Simulation summary

crystal, system, functional, remark, ¹⁷O Fermi contact term [MHz], ¹⁷O hyperfine tensor eigenvalue closest to zero [MHz], intermediate-magnitude principal value of the ¹⁷O hyperfine tensor [MHz], ¹⁷O HFC tensor principal value of greatest magnitude [MHz]
non-crystalline In–Ga–Zn oxide with [In]:[Ga]:[Zn] = 2:1:2, "O atom (neighbours Ga at 1.85 Å (which has 4 O), Zn at 1.94 Å (4 O), In at 2.31 Å (7 O), In at 2.48 Å (6 O); 2.56 Å from the defect) at interstitial H (charge 0; as H on metal; nearest metals Zn at 1.7 Å, Zn at 2.8 Å, Ga at 2.9 Å, In at 3.2 Å and In at 3.3 Å)", r2SCAN, a learned potential made the glass; the structure isn't a minimum in HSE06; this form is never the stable one in HSE06, -33.7, -15.8, -16.0, -69.3
InGaZnO4 quenched into the amorphous state at 270 K ps⁻¹, "O atom (neighbours Ga at 1.84 Å (which has 4 O), Ga at 2.00 Å (4 O), In at 2.21 Å (5 O); 2.5 Å from the defect) at an O vacancy (charge +1; the missing O was bonded to 1 In and 2 Ga; nearest metals Ga at 1.5 Å, Ga at 1.7 Å, In at 2.4 Å, In at 3.4 Å and In at 3.7 Å)", LAK on r2SCAN geometries, not checked against measurements; a learned potential made the glass; this form is never the stable one in HSE06, -135, -120, -120, -166
non-crystalline Ga2O3, "O atom (neighbours Ga at 1.91 Å (which has 4 O), Ga at 1.96 Å (4 O), Ga at 1.99 Å (4 O); 2.26 Å from the defect) at an O vacancy holding one H (charge 0; as H on metal; the missing O was bonded to 3 Ga; nearest metals Ga at 1.8 Å, Ga at 2.0 Å, Ga at 2.6 Å, Ga at 2.7 Å and Ga at 3.0 Å)", LAK on r2SCAN geometries, not checked against measurements; a learned potential made the glass; it may ionize in a larger cell; this form is never the stable one in HSE06, -199, -187, -187, -222
amorphous InGaO_x (In/Ga = 3/1), "O atom (neighbours In at 2.04 Å (which has 4 O), In at 2.12 Å (5 O), In at 2.22 Å (6 O); 2.57 Å from the defect) at an O vacancy (charge +1; the missing O was bonded to 3 In and 1 Ga; nearest metals Ga at 1.9 Å, In at 2.1 Å, In at 2.4 Å, In at 2.5 Å and In at 3.7 Å)", LAK on r2SCAN geometries, not checked against measurements; a learned potential made the glass; this form is never the stable one in HSE06, -54.0, -42.0, -42.4, -77.5
amorphous In-Ga-Zn oxide (In:Ga:Zn = 1:2:1), "O atom (neighbours Ga at 1.81 Å (which has 4 O), Zn at 1.90 Å (3 O), In at 2.04 Å (5 O); 3.02 Å from the defect) at an O vacancy (charge +1; the missing O was bonded to 1 Ga and 3 Zn; nearest metals Zn at 1.8 Å, Zn at 1.8 Å, Zn at 2.1 Å, Ga at 2.7 Å and In at 3.5 Å)", HSE06 on r2SCAN geometries, not checked against measurements; a learned potential made the glass; it may ionize in a larger cell; this form is never the stable one in HSE06, -68.8, -63.0, -63.3, -80.3
amorphous Ga-Zn oxide (Ga:Zn = 1:2), "O atom (neighbours Zn at 1.87 Å (which has 3 O), Zn at 1.88 Å (4 O), Zn at 1.98 Å (4 O); 2.46 Å from the defect) at interstitial H (charge 0; as a hydroxyl; nearest metals Ga at 2.4 Å, Zn at 2.5 Å, Ga at 2.6 Å, Zn at 2.7 Å and Zn at 2.8 Å)", LAK on r2SCAN geometries, not checked against measurements; a learned potential made the glass; this form is never the stable one in HSE06, -69.1, -58.0, -58.2, -91.1
amorphous Ga-Zn oxide (Ga:Zn = 1:1), "O atom (neighbours Ga at 1.87 Å (which has 5 O), Zn at 1.92 Å (4 O), Zn at 1.95 Å (4 O); 5.95 Å from the defect) at an O vacancy holding one H (charge 0; as H on metal; the missing O was bonded to 2 Ga and 1 Zn; nearest metals Zn at 1.8 Å, Ga at 1.9 Å, Zn at 2.5 Å, Ga at 2.8 Å and Ga at 3.3 Å)", HSE06 on r2SCAN geometries, not checked against measurements; a learned potential made the glass; this form is never the stable one in HSE06, -75.0, -63.0, -63.0, -98.0
amorphous InZnO_x (In/Zn = 1/2), "O atom (neighbours Zn at 1.96 Å (which has 4 O), Zn at 2.00 Å (5 O), In at 2.19 Å (6 O), In at 2.31 Å (6 O); H at 2.23 Å; 2.23 Å from the defect) at interstitial H (charge 0; as H on metal; nearest metals Zn at 1.7 Å, In at 2.1 Å, In at 2.5 Å, Zn at 2.9 Å and Zn at 3.0 Å)", r2SCAN, a learned potential made the glass; the structure isn't a minimum in HSE06; this form is never the stable one in HSE06, -43.0, -17.0, -18.0, -95.0
non-crystalline In–Ga–Zn oxide with [In]:[Ga]:[Zn] = 1:1:2, "O atom (neighbours Ga at 1.94 Å (which has 4 O), Zn at 1.94 Å (4 O), Zn at 2.03 Å (4 O); 2.32 Å from the defect) at interstitial H (charge 0; as H on metal; nearest metals Zn at 1.8 Å, Zn at 1.8 Å, Ga at 2.5 Å, Zn at 2.9 Å and Zn at 3.0 Å)", LAK on r2SCAN geometries, a learned potential made the glass; the structure isn't a minimum in HSE06; this form is never the stable one in HSE06, -39.7, -14.6, -15.0, -89.4
non-crystalline In–Ga–Zn oxide with [In]:[Ga]:[Zn] = 5:1:6, "O atom (neighbours Zn at 2.02 Å (which has 4 O), In at 2.08 Å (5 O), In at 2.33 Å (4 O), In at 2.36 Å (6 O); 4.62 Å from the defect) at an O vacancy holding one H (charge 0; as H on metal; the missing O was bonded to 3 In and 1 Zn; nearest metals Zn at 1.9 Å, In at 2.5 Å, Zn at 2.6 Å, In at 2.6 Å and In at 2.8 Å)", HSE06 on r2SCAN geometries, not checked against measurements; a learned potential made the glass; the structure isn't a minimum in HSE06; it may ionize in a larger cell; this form is never the stable one in HSE06, -92.0, -85.0, -85.0, -107
amorphous Ga-Zn oxide (Ga:Zn = 5:1), "O atom (neighbours Ga at 1.89 Å (which has 5 O), Ga at 1.91 Å (3 O), Ga at 2.03 Å (5 O), Zn at 2.38 Å (5 O); 2.5 Å from the defect) at an O vacancy holding two H (charge +1; as H2; the missing O was bonded to 3 Ga; nearest metals Ga at 1.7 Å, Ga at 2.6 Å, Ga at 2.8 Å, Ga at 2.9 Å and Ga at 3.4 Å)", r2SCAN, not checked against measurements; a learned potential made the glass; this form is never the stable one in HSE06, -66.1, -55.7, -56.3, -86.3
amorphous InGaO_x (In/Ga = 1/1), "O atom (neighbours In at 2.14 Å (which has 6 O), In at 2.16 Å (4 O), In at 2.21 Å (5 O); 2.85 Å from the defect) at an O vacancy (charge +1; the missing O was bonded to 2 In and 1 Ga; nearest metals In at 2.1 Å, In at 2.3 Å, Ga at 3.3 Å, In at 3.4 Å and In at 3.6 Å)", HSE06 on r2SCAN geometries, not checked against measurements; a learned potential made the glass; it may ionize in a larger cell; this form is never the stable one in HSE06, -68.6, -58.7, -59.0, -88.2